Computed values

* clean copper (111) surface, reaction HfCp(NMe2)3 → C11H22HfN3* + H* (by C-H scission; HfCp(NMe2)3 = (cyclopentadienyl)tris(dimethylamido)hafnium) at a full inhibitor layer of methanesulfonic acid (bound by MeSO3H → CH3SO3* + ½ H2; 5.4 per nm²), A = 1.48 nm² per cell: r²SCAN+rVV10 (remark: a spectator ligand has slipped on or left its metal; an unconfirmed saddle; the inhibitors move aside, over an unknown barrier; the reference layer relaxed to a lower form) Bader charge of the reacting Cu atom at the transition state 0.07 e, Bader charge of the reacting C atom at the transition state 0.56 e, Bader charge of the reacting H atom at the transition state -0.11 e